Computed values

Within HSE06, Fe on Ga's site next to In on Ga's site in wurtzite GaN (space group P63mc) (charge 0, spin 5/2, about Cs symmetry, nucleus: Ga with 4 N at 1.94 to 1.95 Å, 3.17 Å from the atom with the most spin, mean of 2 alike) (remark: the isotropic part lacks core polarization) is found to have an isotropic ⁶⁹Ga hyperfine coupling a of 6.07 MHz and an axial ⁶⁹Ga hyperfine coupling b (A∥ = a + 2b) of 0.92 MHz. A carbon atom occupying an oxygen lattice site paired with a chlorine atom occupying an oxygen lattice site in beta-Ga<sub>2</sub>O<sub>3</sub> (space group C2/m) (charge 0, spin 1/2, on the O site with 3 Ga at a mean 1.91 Å and the O site with 4 Ga at a mean 2.01 Å, about Cs symmetry, nucleus: Ga with 3 O at 1.84 to 1.88 Å and 1 C at 1.91 Å, 1.91 Å from the atom with the most spin) was studied in r²SCAN on HSE06 geometries (remark: this charge is never the stable one; the isotropic part lacks core polarization; in a test radical the isotropic part was over 25% off the all-electron value), where its isotropic ⁶⁹Ga hyperfine coupling a equals -133 MHz and its axial ⁶⁹Ga hyperfine coupling b (A∥ = a + 2b) equals 6.54 MHz.